First-principles data

[r²SCAN+rVV10] clean (110) surface of tungsten, MoOF4 adsorbed on a full inhibitor layer of aniline (bound by aniline → C6H6N* + ½ H2; 2.0 per nm²), 1.48 nm² supercell: nearest-neighbor distance from the molecule's F to surface W = 2.08 Å, nearest-neighbor distance from the molecule's O to surface W = 2.06 Å, nearest-neighbor distance from the molecule's Mo to surface W = 2.56 Å, height of the precursor's Mo relative to the undisturbed layer's topmost non-H atom = -0.2 Å, net Bader charge on the adsorbed molecule = -2.04 e